{"compound": "SnLa2O", "space_group": "P4/nmm", "method": "OFR2", "remark": "doubtful: it includes the strain energy of another functional's geometry", "ΔE_f [eV/atom]": -2.02}
{"compound": "SnIn2BaO6", "space_group": "R-3", "method": "DFT-PBEsol", "ΔE_f [eV/atom]": -1.97}
{"compound": "InFe2Si", "space_group": "P4/mmm", "method": "WC", "remark": "doubtful: it includes the strain energy of another functional's geometry", "ΔE_f [eV/atom]": -0.12}
{"compound": "SnZrSr2O6", "space_group": "C2/m", "method": "SOGGA11", "ΔE_f [eV/atom]": -2.37}
{"compound": "YPd2Pb2", "space_group": "I4/mmm", "method": "DFT-PBEsol", "ΔE_f [eV/atom]": -0.33}
{"compound": "Rb2AsGeH", "space_group": "P21/m", "method": "vdW-DF-cx", "remark": "doubtful: it includes the strain energy of another functional's geometry", "ΔE_f [eV/atom]": -0.41}
{"compound": "GaIn2NaI4", "space_group": "P2/m", "method": "PET-OMat-S (machine-learned potential)", "ΔE_f [eV/atom]": -0.75}
{"compound": "Ru2RhAl3", "space_group": "P4/mmm", "method": "AM05", "ΔE_f [eV/atom]": -0.79}
{"compound": "ordered Cd0.6Mg0.4Te", "space_group": "R3m", "method": "WC", "ΔE_f [eV/atom]": -0.52}
{"compound": "Ga2Cu5ZnCa4", "space_group": "Amm2", "method": "r2SCAN+D3(BJ)", "remark": "doubtful: it includes the strain energy of another functional's geometry", "ΔE_f [eV/atom]": -0.26}
{"compound": "TlZn7Ba2", "space_group": "P-4m2", "method": "optPBE-vdW", "ΔE_f [eV/atom]": -0.24}
{"compound": "GaPtTiLi", "space_group": "F-43m", "method": "MACE-MPA-0 (machine-learned potential)", "ΔE_f [eV/atom]": -0.78}
{"compound": "kesterite SnCdCu2Se4", "method": "optB86b-vdW", "remark": "doubtful: it includes the strain energy of another functional's geometry", "ΔE_f [eV/atom]": -0.33}
{"compound": "CdAu2SiSeTe3", "space_group": "P1", "method": "DFT-r2SCAN", "ΔE_f [eV/atom]": -0.15}
{"compound": "Ca4SbAsBr2", "space_group": "I-4m2", "method": "DFT (LDA)", "ΔE_f [eV/atom]": -1.73}
{"compound": "ordered LiSn1.5Si0.5Te3", "space_group": "C2/m", "method": "DFT-r2SCAN", "ΔE_f [eV/atom]": -0.37}
{"compound": "Mn2N", "space_group": "Pbcn", "system": "spins ferromagnetic", "method": "DFT-r2SCAN", "remark": "doubtful", "ΔE_f [eV/atom]": -0.37}
{"compound": "V2FeTeSe5", "space_group": "Cm", "method": "r2SCAN+rVV10", "remark": "doubtful: it includes the strain energy of another functional's geometry", "ΔE_f [eV/atom]": -0.50}
{"compound": "In3Zn2MgBa6", "space_group": "Immm", "method": "DFT-HSE06", "ΔE_f [eV/atom]": -0.30}
{"compound": "Lu2La2SiGeO", "space_group": "Cmcm", "method": "DFT-PBEsol", "ΔE_f [eV/atom]": -1.43}
{"compound": "Hf3S4Te2", "space_group": "C2/m", "method": "r2SCAN+D3(BJ)", "ΔE_f [eV/atom]": -1.56}
{"compound": "InAgSr", "space_group": "P-62m", "method": "DFT-HSE06", "ΔE_f [eV/atom]": -0.38}
{"compound": "MgBaTe2", "space_group": "P4/mmm", "method": "PET-OMAD-S (machine-learned potential)", "ΔE_f [eV/atom]": -1.07}
{"compound": "CuAg7", "space_group": "Pmmm", "method": "DFT-PBEsol", "ΔE_f [eV/atom]": 0.04}